Crystal, Space group, Case, Method, Remark, Result, expt.
RuCo2Ni, R3m, -, DFT-PBEsol, -, total magnetic moment per atom 0.82 μ_B/atom, -
KLi2AcBi2, P-3m1, -, DFT-PBEsol, -, cell volume per atom 30.9 Å³/atom, -
In2V3TiC2, P3m1, "tantalum replacing titanium, 1 out of 4", DFT-HSE06, doubtful: it includes the strain energy of another functional's geometry, substitution energy E_sub 0.60 eV, -
Ag3BiSe4, P-43m, -, DFT-PBEsol, -, average DOS within approximately ±0.4 eV of the Fermi level 0.615 states/eV per atom, -
CuPtFe, Imm2, "(100)-oriented surface, 4.0 Å thick film", DFT-HSE06, doubtful: it includes the strain energy of another functional's geometry, specific surface energy 1.85 J m⁻², -
SnNaF2Cl, P2_1/m, "(010)-oriented surface, 9.9 Å thick film", DFT-PBEsol, -, specific surface energy 0.22 J m⁻², -
Zn2Cd2KAs3, R-3m, "(11-20)-oriented surface, 8.4 Å thick film", SG4, -, E_vac − E_CBM 3.35 eV, -
monocalcium aluminate, P2_1/m, "carbon replacing oxygen (site 2 of 4), 1 out of 32", r²SCAN+D3(BJ)-ATM, -, net spin magnetic moment per cell 2 μ_B; largest on-site spin moment 1.031 μ_B, -
CaYSeS, R3m, "(11-20) surface, 7.9 Å film", DFT (LDA), -, average DOS within approximately ±0.2 eV of the Fermi level 0.594 states/eV per atom, -
Y5RhAu4, P4/mmm, "(101) surface, 10.3 Å film", SOGGA, doubtful: it includes the strain energy of another functional's geometry, specific surface energy 1.44 J m⁻², -
Cu2Sb3, R-3c, "(10-11)-oriented surface, 14.0 Å thick film", DFT-r2SCAN, -, WF 4.53 eV, -
indium(I) selenide, P6_3/mmc, "(0001)-oriented surface, 22.5 Å thick film", DFT-r2SCAN, -, WF 3.50 eV, -
HfCu2Se3, P2_1/m, -, vdW-DF-C09, -, conduction-band effective mass 0.48 m_e, -
LaSrNaF6, P3, -, DFT-PBEsol, -, arithmetic mean of the Voigt and Reuss shear moduli 35.85 GPa; Young's modulus E in the Hill approximation 91.76 GPa; elastic modulus C11 106.1 GPa; elastic modulus C12 43.52 GPa, -
tantalum disilicide, P3_212, "lanthanum replacing tantalum, 1 out of 9", vdW-DF2, -, average DOS within approximately ±0.4 eV of the Fermi level 0.297 states/eV per atom, -
magnesium oxide, Fm-3m, "rhenium replacing magnesium, 1 out of 27", DFT-PBEsol, -, substitution energy E_sub 7.74 eV, -
AlCo4W, P-3m1, "(10-10)-oriented surface, 12.0 Å thick film", DFT-PBEsol, -, total magnetic moment per atom 0.45 μ_B/atom, -
Cd2Sr, -, "(110) surface slab, around 11 angstroms thick, outermost cadmium swapped out for magnesium", DFT-r2SCAN, -, WF 3.00 eV, -
SnSiS2Te2, P21, -, MS0, doubtful: it includes the strain energy of another functional's geometry, formation enthalpy -0.27 eV atom⁻¹, -
InGeTe3, P2_1/m, "(100)-oriented surface, 11.1 Å thick film", DFT-HSE06, -, WF 4.73 eV, -
KGeTe3, P-1, "(001)-oriented surface, 6.5 Å thick film", DFT-HSE06, -, specific surface energy 0.26 J m⁻², -
AgLaBaS3, P2_1/m, -, DFT-PBEsol, -, conduction-band effective mass 0.67 m_e, -
In2Ce2La, Imm2, -, DFT-r2SCAN, doubtful: it includes the strain energy of another functional's geometry, formation enthalpy -0.44 eV atom⁻¹, -
tin monosulfide, P4/nmm, "(001)-oriented surface, 5.7 Å thick film", DFT-HSE06, -, valence band maximum below the vacuum level 4.72 eV, "SnS (Pnma): ionisation energy = 4.71 eV (single crystal, 300 K, XPS)"